Calculated properties

When the point defect Mn_{i} in trigonal ditungsten carbide (W2C) (P-31m) is calculated with r²SCAN, the net Bader charge of manganese is 0.23 e, the Mn site moment, m(Mn) is 2.07 μB, the defect relaxation volume is 10.9 Å³, the minimum Mn-C distance is 2.07 Å and the minimum Mn-W distance is 2.44 Å.